Computed values

1. Sc₃SiSe₂ (C2/m, #12), C2/m site ordering: mTASK density of states within about 0.4 eV of the Fermi level 0.314 states/eV per atom
2. Na₂AgBiS₄ (P4̄2c, #112), P4̄ configuration, 67% heteroatomic pairs: AM05 (remark: doubtful: the gap is so narrow that the bands may be inverted) hole mass (harmonic mean over directions) 1.789 m_e
3. Y₂Ni₂Al (Immm, #71): mBEEF (remark: doubtful: it includes the strain energy of another functional's geometry) energy of formation -0.57 eV/atom
4. MoGa₂ (P6₂22, #180): DFT-PBEsol volume 17.4 Å³/atom
5. AgIn₅ (P4/mmm, #123): PET-OMAD-S (machine-learned potential) elastic constant C44 5.30 GPa, Poisson's ratio (Hill average) 0.435, longitudinal speed of sound in a polycrystal 2.604 km/s, transverse speed of sound in a polycrystal 0.882 km/s, elastic Debye temperature 104.1 K
6. Sc₃Ga₂Al₂N₇ (R3m, #160): DFT-HSE06 calculated smallest direct gap 2.478 eV, hole mass (harmonic mean over directions) 0.602 m_e
7. C₂H₄Se₂ (Pna2₁, #33): rVV10 volume 15.0 Å³/atom
8. CClSb (I4mm, #107): r2SCAN+D3(BJ) elastic constant C11 3.92 GPa, elastic constant C12 5.65 GPa, elastic constant C13 1.07 GPa, elastic constant C33 15.44 GPa, elastic constant C44 -1.48 GPa
9. ZrSe2O6 (P-3m1): DSH calculated band gap 6.66 eV
10. B8 BaO, under an applied pressure of 8 GPa: DFT-HSE06 calculated band gap 3.78 eV; vs experimental value: BaO (phase not stated) at ambient pressure: band gap 3.8 eV (123 to 303 K)
11. Na₂Se₅ (C2/m, #12): evGW0@r2SCAN calculated smallest direct gap 1.847 eV, median energy of the optical transitions 3.714 eV
12. L12 Mn3Ge (Pm-3m), +1.6% biaxial strain in the (111) plane, other dimensions held: WC calculated band gap 0.00 eV; vs experimental value: unstrained Mn3Ge (phase not stated): band gap 0 eV (a metal, no gap)